DFT results

r2SCAN+rVV10 run on coherently strained 2 ML Rh overlayer on Ru(0001) (remark: the slab's magnetism may be an artefact; the added element's arrangement is assumed) finished: electron work function = 5.27 eV
RPBE//rev-vdW-DF2 run on elementary step cyclo[CH(SiI)CHCHCHCH]_ads → cyclo[CH(Si)CHCHCHCH]_ads + I_ads at the Si-terminated TaSi2(10-12) surface (remark: the barrier may be too low, as DFT didn't follow the whole path) finished: activation energy (E_a) relative to the adsorbed reactant state = 0.28 eV
HSE06 on r2SCAN geometries run on amorphous InGaZnO_x (In/Ga/Zn molar ratio 1/3/2), Ga atom (neighbours O at 1.85, 1.88, 1.89, 2.07 and 2.10 Å; nearest metal Ga at 3.08 Å; 4.73 Å from the defect) at an O vacancy (charge +1; the missing O was bonded to 1 In and 2 Ga; nearest metals Ga at 1.8 Å, Ga at 1.9 Å, In at 2.7 Å, Zn at 3.4 Å and In at 3.5 Å) (remark: not checked against measurements; a learned potential made the glass; this method's Ga and In couplings were 30 to 70% too small in two measured radicals; the isotropic part lacks core polarization; this form is never the stable one in HSE06) finished: Ga-69 isotropic HFCC = 56.0 MHz, ⁶⁹Ga hyperfine tensor principal component with the smallest absolute value = 51.8 MHz, principal value of A(⁶⁹Ga) with the second-largest magnitude = 52.2 MHz, largest-magnitude principal component of the gallium-69 hyperfine interaction = 64.1 MHz
r2SCAN-D4//ωB97X-D3(BJ) run on gas-phase EI fragmentation pathway SiHF2I + e⁻ → SiF2I + H⁺ + 2e⁻ (remark: not checked against measurements) finished: thermochemical onset at 0 K = 17.35 eV
transition-state theory on r2SCAN+rVV10 run on TiN(100) (clean surface), reaction [C4H7O]* + Ru(chd)(CO)3 → [C4H7O]Ru(chd)(CO)2* + CO (Ru(chd)(CO)3 = tricarbonyl(1,3-cyclohexadiene)ruthenium) at a full inhibitor layer of butanal (bound by butanal → C4H7O* + ½ H2; 5.6 per nm²), at a gas pressure of 10 Pa, in a 1.78 nm² simulation cell (remark: not checked against measurements; from a constrained structure, not a true saddle; its electronic state is in doubt; with estimated vibrations) finished: activation energy of the reaction from the adsorbed state, from the local Arrhenius slope at 250 °C = 4.82 eV, log₁₀ of the Arrhenius prefactor for the surface reaction starting from the adsorbed state, in s⁻¹, at 250 °C = 11.3, base-10 logarithm of the unimolecular rate constant from the adsorbed state in s⁻¹ at 250 °C = -35.1
r2SCAN+rVV10 run on 1,3-dimethylimidazol-2-ylidene adsorbed on hydroxylated monoclinic HfO2(-111), with 2.3 terminal OH and 2.3 bridging OH per nm², coverage 0.76 per nm², intact finished: adsorbate net charge from Bader analysis = 0.12 e, shift in the local vacuum level above the surface upon adsorption = -1.14 eV
rev-vdW-DF2 run on reaction Al(N(CH3)2)Cl2* → Al(N(CH3)2)Cl* + Cl* on Al-terminated θ-CuAl2(001) (remark: this method missed its lab check) finished: activation energy (E_a) relative to the adsorbed reactant state = 0.31 eV, E_TS relative to the gas-phase reactant = -1.97 eV
PBEsol with a finer k-mesh on r2SCAN+rVV10 geometries run on PbZr0.5Ti0.5O3(001) thin-film capacitor (polar tetragonal P4mm phase) with O-terminated RuO2(101) electrodes at zero bias (short circuit), 11 cation planes thick, ending in PbO, ordered alloy, rutile RuO2 strained to fit the film, single domain (remark: the same calculation in r2SCAN+rVV10 missed its lab check; the electrode is strained by up to 5.5%; an interface reacted; includes any change in the interface's bonding) finished: n-type SBH difference between polarization states (away from minus toward the electrode) = 0.74 eV
scalar-relativistic r2SCAN run on an isolated pair of neutral Zn and Hg atoms, lowest electronic state found, relative to the separate atoms (remark: not checked against measurements) finished: interaction energy at a separation of 2.4 Å = 0.344 eV, interaction energy at a separation of 2.6 Å = 0.070 eV, interaction energy at a separation of 2.8 Å = -0.036 eV
RPBE//rev-vdW-DF2 run on reaction 2 Ru(dmbd)(CO)3(g) + 6 SiH3Cl(g) → Ru2Si3(s) + 3 SiCl2(g) + 6 C2H2(g) + 6 CO(g) + 13 H2(g), dmbd: 2,3-dimethylbutadiene (remark: this method missed its lab check, putting depositions too far uphill) finished: E_elec(products) − E_elec(reactants) = 20.00 eV, Gibbs reaction energy at 200 °C, all gases at 1 bar each = 4.89 eV, Gibbs reaction energy at 300 °C, all gases at 1 bar each = 2.18 eV, Gibbs reaction energy at 400 °C, all gases at 1 bar each = -0.54 eV
PBEsol + non-self-consistent spin-orbit coupling on rescaled r2SCAN geometries run on IrAl (space group Pm-3m), unsupported 1.12-nm-thick nanosheet with (111) faces, made, 13 atomic planes, top and bottom surfaces terminated by aluminum finished: N(E_F) = 0.361 states/(eV atom)
DFT-r2SCAN run on fcc Rh(100) with 7.8 F atoms per nm², deposited at random and annealed, mean of 2 samples, 116 Å² surface cell finished: mean Rh-F bond length at the interface with the substrate, added-atom bonds only = 2.06 Å
rev-vdW-DF2 on r2SCAN+rVV10 geometries run on Si22C22O33H66 model of organosilicate glass (SiCOH) with a methyl-to-silicon ratio of 1, one He atom, guest in the most stable position of one cell, its centre 2.59 Å from the nearest atom of the empty glass, nearest guest–host pair He–H at 2.67 Å (remark: not checked against measurements; the glass is a bond-switching model) finished: solution energy E_sol (gas-phase reference, negative = bound) = -0.04 eV
DFT-PBEsol run on N at the Σ11 (113)[1-10] STGB of Cu (fcc), GB solute coverage = 1.18 atoms nm⁻² (remark: the same calculation in r2SCAN missed its lab check) finished: solute segregation energy from its most stable site in bulk Cu to the most favourable segregation site (negative for exothermic segregation) = -0.63 eV
PBE0-D3(BJ) run on gaseous SeH(iBu) finished: interatomic distance between the central selenium atom and the hydrogen atom of the ligand = 1.466 Å, interatomic distance between the central selenium atom and the carbon atom of the ligand = 1.957 Å, IAO partial charge of the central Se atom = -0.04 e, QTAIM charge on the central Se = 0.15 e
rev-vdW-DF2 run on AlCpI2 adsorbed on Al/Co-terminated CoAl(110) (remark: this method missed its lab check on binding energies; a bond is so stretched that an adsorbate may be little more than its pieces; close to its periodic image, so may depend on the cell's size) finished: harmonic Gibbs free energy of adsorption at 10 Pa and 200 °C = -2.68 eV, harmonic Gibbs free energy of adsorption at 10 Pa and 300 °C = -2.36 eV, harmonic Gibbs free energy of adsorption at 10 Pa and 400 °C = -2.04 eV
r2SCAN+rVV10 run on AlN(10-10), with one NH2 on each top Al and one H on each top N, reaction N-AlMe(OiPr)* + N → N-AlMe(OCMe2)* + NH (hydrogen abstraction by a radical; following N-H* + AlMe2(OiPr) → N-AlMe(OiPr)* + CH4; the grafted Al is bonded to one N and one NH2 of the surface), 0.93 nm² cell (remark: not checked against measurements) finished: transition-state energy above the adsorbed reactants = 0.38 eV, transition-state energy relative to the separated reactants = 0.27 eV, E(TS) − E(adsorbed products) = 0.19 eV, overall barrier for reaction and desorption, taken as the largest uphill energy difference from any earlier to any later state = 0.47 eV
r2SCAN ΔSCF on r2SCAN+rVV10 geometries run on amorphous Si3N4 slab terminated by NH2 (4.3 nm⁻²) and NH (4.3 nm⁻²), Hf atom (bonded to 4 N, and to N of the surface) of intact adsorbed Hf(NMe2)4, adsorbate coverage of 0.86 per nm² (remark: its lab check passed, but had no case like this; one small patch, and a learned potential made the glass; the surface is metastable, as it has a lower form; its calibration, in a metal, may not carry over; a bond of the surface opens; less sure for a transition metal in a compound) finished: Hf 4f7/2 binding energy (referenced to the vacuum level of the adsorbate-free surface, calibrated to one measured line) = 20.08 eV
DFT-PBEsol run on Ir (space group Fm-3m), substitutional W (Ir site) at the 1/2⟨110⟩ dislocation of 60° character, slip vector 1/2⟨110⟩ on (111), line sense along ⟨110⟩, one defect per 8.1 Å of dislocation length (remark: the same calculation in r2SCAN missed its lab check in other metals) finished: dislocation binding energy E_b (E_b > 0 means attraction) = 0.32 eV
PBE0-D3(BJ) on r2SCAN+rVV10 geometries run on non-crystalline SiC hydrogenated to 42 at.% H (cell formula Si40C44H60), one Ne atom, at the bottleneck of one cell, in a ring of 11 Si and 11 C atoms, centered 1.62 Å from the nearest atom of the unperturbed glass, shortest contact Ne–H 2.01 Å (remark: not checked against measurements; the glass is a bond-switching model) finished: permeation activation energy E_P (maximum along the most favorable pathway through the glass, measured from the free gas) = 0.89 eV, diffusion barrier (highest point on the lowest-barrier path through the glass, relative to the lowest-energy site) = 0.92 eV
r2SCAN+rVV10 run on bare Co(0001) surface, reaction Ru(tmm)(CO)3 → C7H5O3Ru* + H* (by C-H scission; Ru(tmm)(CO)3 = tricarbonyl(trimethylenemethane)ruthenium), in-plane cell area 0.84 nm² finished: d_TS(C–H) of the bond cleaved in the reaction = 1.73 Å, lower bound on the imaginary frequency along the reaction coordinate at the transition state = 869 cm^-1, zero-point energy of the transition state less that of the separated reactants = -0.29 eV
HSE06 on r2SCAN geometries run on low-density non-crystalline InGaZnO4 (mass density 5.24 g/cm³), O atom (bonded to 2 In and 1 Ga; 3.21 Å from the defect) at an O vacancy holding one H (charge -1; as H on metal; the missing O was bonded to 2 In and 1 Zn; nearest metals In at 1.6 Å, In at 1.8 Å, Zn at 2.2 Å, Zn at 2.6 Å and In at 3.4 Å) (remark: such values missed their lab check; a learned potential made the glass; metals trap two of the electrons, and in HSE06 such forms are almost never as stable as charge +1) finished: NQCC C_Q for ¹⁷O = 4.07 MHz
PBEsol on rescaled r2SCAN geometries run on NiAl (space group Pm-3m), unsupported 3-nm-thick nanosheet with (100) faces, made, 21 atomic planes, top and bottom surfaces terminated by aluminum (remark: this method missed its lab check on elements' work functions) finished: workfunction ϕ = 3.98 eV
DFT-PBEsol run on perovskite SrTiO3 with 1 Ba for Sr in 4 formula units, (111) film at -2% biaxial strain, space group Pm, pseudocubic axes a ≤ b ≤ c, single domain at 0 K and fixed strain (remark: the same calculation in r2SCAN+rVV10 missed its lab check; functionals disagree on how polar it is; for one orientation of the dopants; the cell is polar, so this may be a frozen ferroelectric's response; omits the quantum motion that keeps real SrTiO3 non-polar) finished: smallest principal value of the zero-frequency dielectric tensor = 199, intermediate principal static dielectric constant = 210, largest eigenvalue of the static dielectric tensor = 256
r2SCAN + Boltzmann transport with electron-phonon scattering run on half-Heusler LiInSn (remark: this method missed its lab check on Hall coefficients for a constant mean free path; its Fermi surface is small, so slight doping could change this greatly; may not be converged) finished: ordinary low-field Hall coefficient R_H at 295 K (negative for electrons) = -216 ×10⁻¹⁰ m³/C, 295 K carrier Hall mobility (phonon scattering only) = 460 cm2/V·s
r2SCAN+rVV10 run on clean GaN(0001)-2×2 with Ga adatoms, reaction C3H8(g) → CH(CH3)2* + H* (dissociative adsorption; CH(CH3)2 goes to the Ga rest atom and H to the Ga adatom) at an adatom and the nearest rest atom (bare Ga and bare Ga), 1.05 nm² cell (remark: not checked against measurements) finished: adsorption energy before reaction (negative if bound) = -0.36 eV, E_rxn (product vs. separated reactants) = -0.40 eV
RPBE ΔSCF on r2SCAN+rVV10 geometries run on pristine RuAl (110) facet, F atom (in F5Mo; bonded to Mo, and to Al of the surface; F-Mo 2.20 Å, F-surface Al 1.83 Å; one of 2 alike) of reacted MoF6 (split into F5Mo (on Al and Ru) and F (on Al and Ru)), adsorbate coverage of 1.00 per nm² (remark: its lab check passed, but had no case like this; other products may be lower) finished: F 1s core-electron binding energy (CEBE) from E_F on a scale anchored to one measured line = 684.40 eV
ωB97M-V//ωB97X-D3(BJ) run on gas-phase conversion of MoCl5 to Mo(OOH)Cl4 via protonolysis by H2O2 with release of HCl finished: Eckart tunnelling correction κ for the highest-energy TS at 100 °C = 1.6, Eckart tunnelling correction κ for the highest-energy TS at 200 °C = 1.3, Eckart tunnelling correction κ for the highest-energy TS at 300 °C = 1.2, Eckart tunnelling correction κ for the highest-energy TS at 400 °C = 1.2
DFT-r2SCAN run on zinc-blende GaAs, Si atom occupying an As lattice site, net charge -1 e finished: q_Bader(Ga) averaged over 4 atoms 2.4 Å from the defect center = 0.49 e, q_Bader(As) averaged over 11 atoms 4.0 Å from the defect center = -0.67 e
transition-state theory on rev-vdW-DF2//r2SCAN+rVV10 run on bare W(110) surface, reaction APTES → Si(OEt)2(C3H8N)* + OEt* (APTES = (3-aminopropyl)triethoxysilane), at a gas pressure of 10 Pa, in a 1.13 nm² simulation cell (remark: this method missed its lab check on sticking probabilities) finished: log10 of the back-reaction rate constant in s⁻¹ at 250 °C = 3.1, log10 of the reaction probability per surface collision at 250 °C = 0.0
ωB97M-V//r2SCAN+rVV10 run on bare α-quartz SiO2(0001), closed by siloxane bridges, reaction SiMe3(NMe2) → SiMe3* + NMe2* (dissociative adsorption), in-plane supercell area 1.44 nm² (remark: not checked against measurements) finished: adsorption energy before reaction (negative if bound) = -0.57 eV
DFT-HSE06 run on beta-Ga2O3 (space group C2/m), O–O defect pair (O(i)–O(i)), charge +1, spin 1/2, about C1 symmetry, nucleus: O with 3 Ga at 1.84 to 1.94 Å, 2.69 Å from the atom with the most spin (remark: this charge is never the stable one) finished: ¹⁷O A_iso = -2.70 MHz, electron–nuclear dipolar coupling constant T for ¹⁷O (A∥ = A_iso + 2T) = -2.84 MHz, ¹⁷O quadrupole coupling constant = 6.22 MHz, electric field gradient asymmetry parameter = 0.37, N↑ − N↓ in the atom's Voronoi cell = 0.013 electrons, p-orbital spin population in the atom's PAW sphere = 0.012 electrons